| formula | symmetry | case | functional | remark | result |
|---|---|---|---|---|---|
| anatase (titania) | - | zirconium in an interstitial position (Zr_{i}), at the energy minimum of the migration path | r2SCAN | not checked against measurements | minimum eigenvalue of the elastic dipole tensor P(q = +4), electron chemical potential at the VBM (positive for a defect that expands the host) 27.0 eV; median eigenvalue of P_ij for q = +4 and E_F = E_v (positive = lattice expansion) 37.4 eV; highest elastic dipole principal value for the defect with charge +4, Fermi level at the top of the valence band (expansion positive) 39.7 eV |
| alpha-quartz silicon dioxide | - | bismuth-on-silicon substitution (Bi_{Si}), minimum-energy configuration at every charge state | HSE06 | a doubtful state; not checked against measurements | minimum eigenvalue of the elastic dipole tensor P(q = -1), electron chemical potential at the VBM (positive for a defect that expands the host) 2.5 eV; median eigenvalue of P_ij for q = -1 and E_F = E_v (positive = lattice expansion) 4.6 eV; highest elastic dipole principal value for the defect with charge -1, Fermi level at the top of the valence band (expansion positive) 12.6 eV |
| HZO | #7 | vacancy on the hafnium sublattice paired with a fluorine-on-oxygen substitution (V_{Hf}–F_{O}), alloy with ordered site occupancies, energetically preferred defect structure taken separately for each charge | r2SCAN | not checked against measurements | minimum eigenvalue of the elastic dipole tensor P(q = -3), electron chemical potential at the VBM (positive for a defect that expands the host) 2.7 eV; median eigenvalue of P_ij for q = -3 and E_F = E_v (positive = lattice expansion) 11.9 eV; highest elastic dipole principal value for the defect with charge -3, Fermi level at the top of the valence band (expansion positive) 14.2 eV |
| monoclinic hafnia | - | silicon-on-hafnium substitution (Si_{Hf}), minimum-energy configuration at every charge state | DD-r2SCAN | not checked against measurements | P_min (q = 0), lowest principal value of the elastic dipole tensor P_ij (P > 0 for expansion) -18.0 eV; middle principal value of the elastic dipole tensor P_ij at q = 0 (positive = expands the crystal) 4.0 eV; largest principal value of the elastic dipole tensor in charge state 0 (positive for lattice expansion) 6.3 eV |
| wurtzite AlN | P63mc | Zr on Al's site next to interstitial H, in its lowest form at each charge | DD-r2SCAN | not checked against measurements | minimum eigenvalue of the elastic dipole tensor P(q = -1), electron chemical potential at the VBM (positive for a defect that expands the host) 8.2 eV; median eigenvalue of P_ij for q = -1 and E_F = E_v (positive = lattice expansion) 23.5 eV; highest elastic dipole principal value for the defect with charge -1, Fermi level at the top of the valence band (expansion positive) 25.7 eV |
| zinc-blende gallium(III) arsenide | - | ruthenium in an interstitial position (Ru_{i}), minimum-energy configuration at every charge state | DD-r2SCAN | - | minimum eigenvalue of the elastic dipole tensor P(q = +1), electron chemical potential at the VBM (positive for a defect that expands the host) 1.6 eV; median eigenvalue of P_ij for q = +1 and E_F = E_v (positive = lattice expansion) 1.6 eV; highest elastic dipole principal value for the defect with charge +1, Fermi level at the top of the valence band (expansion positive) 7.4 eV |
| C54 titanium disilicide | #70 | germanium-on-silicon substitution (Ge_{Si}) | RPBE | not checked against measurements | minimum principal component of the elastic dipole tensor (positive = expansive) 2.4 eV; intermediate eigenvalue of the elastic dipole tensor (positive for lattice expansion) 2.5 eV; highest principal component of the elastic dipole tensor, P_max (positive for expansion of the host) 2.8 eV |
| zinc-blende GaP | F-43m | vacancy of Ga next to a vacancy of P, in its lowest form at each charge | r2SCAN | not checked against measurements | minimum eigenvalue of the elastic dipole tensor P(q = +1), electron chemical potential at the VBM (positive for a defect that expands the host) -0.9 eV; median eigenvalue of P_ij for q = +1 and E_F = E_v (positive = lattice expansion) 1.4 eV; highest elastic dipole principal value for the defect with charge +1, Fermi level at the top of the valence band (expansion positive) 5.4 eV |
| A-type lanthana | - | oxygen self-interstitial paired with an aluminum-on-lanthanum substitution (O_{i}–Al_{La}), minimum-energy configuration at every charge state | HSE06 | the pair may not be bound; not checked against measurements | P_min (q = 0), lowest principal value of the elastic dipole tensor P_ij (P > 0 for expansion) -12.0 eV; middle principal value of the elastic dipole tensor P_ij at q = 0 (positive = expands the crystal) -6.2 eV; largest principal value of the elastic dipole tensor in charge state 0 (positive for lattice expansion) 3.6 eV |
| rutile germania | - | vacancy on the oxygen sublattice paired with a nitrogen-on-oxygen substitution (V_{O}–N_{O}), minimum-energy configuration at every charge state | DD-r2SCAN | not checked against measurements | minimum eigenvalue of the elastic dipole tensor P(q = -1), electron chemical potential at the VBM (positive for a defect that expands the host) -2.6 eV; median eigenvalue of P_ij for q = -1 and E_F = E_v (positive = lattice expansion) 6.3 eV; highest elastic dipole principal value for the defect with charge -1, Fermi level at the top of the valence band (expansion positive) 10.5 eV |
| wurtzite zinc(II) oxide | - | lithium in an interstitial position paired with a copper-on-zinc substitution (Li_{i}–Cu_{Zn}), minimum-energy configuration at every charge state | HSE06 | not checked against measurements | minimum eigenvalue of the elastic dipole tensor P(q = +1), electron chemical potential at the VBM (positive for a defect that expands the host) 3.6 eV; median eigenvalue of P_ij for q = +1 and E_F = E_v (positive = lattice expansion) 4.9 eV; highest elastic dipole principal value for the defect with charge +1, Fermi level at the top of the valence band (expansion positive) 6.8 eV |
| wurtzite gallium(III) nitride | #186 | zinc in an interstitial position (Zn_{i}), at the energy minimum of the migration path | HSE06 | a rival form or path lies close; not checked against measurements | minimum eigenvalue of the elastic dipole tensor P(q = +2), electron chemical potential at the VBM (positive for a defect that expands the host) 11.5 eV; median eigenvalue of P_ij for q = +2 and E_F = E_v (positive = lattice expansion) 17.7 eV; highest elastic dipole principal value for the defect with charge +2, Fermi level at the top of the valence band (expansion positive) 17.7 eV |
| 4H-silicon carbide | #186 | magnesium-on-silicon substitution (Mg_{Si}), minimum-energy configuration at every charge state | r2SCAN | not checked against measurements | P_min (q = 0), lowest principal value of the elastic dipole tensor P_ij (P > 0 for expansion) 8.6 eV; middle principal value of the elastic dipole tensor P_ij at q = 0 (positive = expands the crystal) 8.6 eV; largest principal value of the elastic dipole tensor in charge state 0 (positive for lattice expansion) 14.2 eV |
| diamond (carbon) | - | osmium on a lattice site (Os_{C}), minimum-energy configuration at every charge state | HSE06 | - | minimum eigenvalue of the elastic dipole tensor P(q = +1), electron chemical potential at the VBM (positive for a defect that expands the host) 37.9 eV; median eigenvalue of P_ij for q = +1 and E_F = E_v (positive = lattice expansion) 37.9 eV; highest elastic dipole principal value for the defect with charge +1, Fermi level at the top of the valence band (expansion positive) 44.6 eV |
| cubic indium(III) oxide | - | hydrogen in an interstitial position (H_{i}), at the energy minimum of the migration path | PBEsol | not checked against measurements | minimum eigenvalue of the elastic dipole tensor P(q = +1), electron chemical potential at the VBM (positive for a defect that expands the host) 2.7 eV; median eigenvalue of P_ij for q = +1 and E_F = E_v (positive = lattice expansion) 3.3 eV; highest elastic dipole principal value for the defect with charge +1, Fermi level at the top of the valence band (expansion positive) 5.4 eV |
| IGZO | #10 | zinc divacancy (V_{Zn}–V_{Zn}), chemically ordered cations, lowest-energy relaxed structure in each charge state | r2SCAN | the supercell may bias an open shell's anisotropy; not checked against measurements | minimum eigenvalue of the elastic dipole tensor P(q = -1), electron chemical potential at the VBM (positive for a defect that expands the host) -8.8 eV; median eigenvalue of P_ij for q = -1 and E_F = E_v (positive = lattice expansion) 4.0 eV; highest elastic dipole principal value for the defect with charge -1, Fermi level at the top of the valence band (expansion positive) 4.3 eV |
| β-gallium(III) oxide | - | phosphorus in an interstitial position (P_{i}), at the energy minimum of the migration path | r2SCAN | not checked against measurements | minimum eigenvalue of the elastic dipole tensor P(q = +3), electron chemical potential at the VBM (positive for a defect that expands the host) 19.4 eV; median eigenvalue of P_ij for q = +3 and E_F = E_v (positive = lattice expansion) 22.0 eV; highest elastic dipole principal value for the defect with charge +3, Fermi level at the top of the valence band (expansion positive) 36.9 eV |
| α-Al2O3 | R-3c | N on O's site, in its lowest form at each charge | HSE06 | the supercell may bias an open shell's anisotropy; not checked against measurements | P_min (q = 0), lowest principal value of the elastic dipole tensor P_ij (P > 0 for expansion) -0.1 eV; middle principal value of the elastic dipole tensor P_ij at q = 0 (positive = expands the crystal) 5.1 eV; largest principal value of the elastic dipole tensor in charge state 0 (positive for lattice expansion) 6.4 eV |
| hcp Ru | P63/mmc | Pt on Ru's site next to a vacancy of Ru, in the lowest form on its migration path | RPBE | a rival form or path lies close; the same calculation in PBEsol missed its lab check | minimum principal component of the elastic dipole tensor (positive = expansive) -4.9 eV; intermediate eigenvalue of the elastic dipole tensor (positive for lattice expansion) -4.6 eV; highest principal component of the elastic dipole tensor, P_max (positive for expansion of the host) -3.6 eV |
| beta-silicon nitride | - | silicon-on-nitrogen antisite defect (Si_{N}), minimum-energy configuration at every charge state | DD-r2SCAN | the supercell may bias an open shell's anisotropy; not checked against measurements | minimum eigenvalue of the elastic dipole tensor P(q = +2), electron chemical potential at the VBM (positive for a defect that expands the host) 3.9 eV; median eigenvalue of P_ij for q = +2 and E_F = E_v (positive = lattice expansion) 29.7 eV; highest elastic dipole principal value for the defect with charge +2, Fermi level at the top of the valence band (expansion positive) 37.3 eV |
| monoclinic ZrO2 | P21/c | interstitial Zr, in its lowest form at each charge | HSE06 | the supercell may bias an open shell's anisotropy; not checked against measurements | minimum eigenvalue of the elastic dipole tensor P(q = +3), electron chemical potential at the VBM (positive for a defect that expands the host) 15.1 eV; median eigenvalue of P_ij for q = +3 and E_F = E_v (positive = lattice expansion) 28.1 eV; highest elastic dipole principal value for the defect with charge +3, Fermi level at the top of the valence band (expansion positive) 30.1 eV |
| diamond cubic silicon | #227 | fluorine in an interstitial position paired with the vacancy (F_{i}–V_{Si}), minimum-energy configuration at every charge state | DD-r2SCAN | - | minimum eigenvalue of the elastic dipole tensor P(q = +1), electron chemical potential at the VBM (positive for a defect that expands the host) -2.7 eV; median eigenvalue of P_ij for q = +1 and E_F = E_v (positive = lattice expansion) -2.7 eV; highest elastic dipole principal value for the defect with charge +1, Fermi level at the top of the valence band (expansion positive) 8.4 eV |
| fluorite-type cobalt disilicide | #225 | vacancy on the cobalt sublattice paired with a tantalum-on-cobalt substitution (V_{Co}–Ta_{Co}), at the energy minimum of the migration path | RPBE | not checked against measurements | minimum principal component of the elastic dipole tensor (positive = expansive) 6.8 eV; intermediate eigenvalue of the elastic dipole tensor (positive for lattice expansion) 10.9 eV; highest principal component of the elastic dipole tensor, P_max (positive for expansion of the host) 11.1 eV |
| zircon-type ZrSiO4 | - | phosphorus in an interstitial position (P_{i}), at the energy minimum of the migration path | r2SCAN | a rival form or path lies close; not checked against measurements | minimum eigenvalue of the elastic dipole tensor P(q = -1), electron chemical potential at the VBM (positive for a defect that expands the host) 16.2 eV; median eigenvalue of P_ij for q = -1 and E_F = E_v (positive = lattice expansion) 21.1 eV; highest elastic dipole principal value for the defect with charge -1, Fermi level at the top of the valence band (expansion positive) 30.8 eV |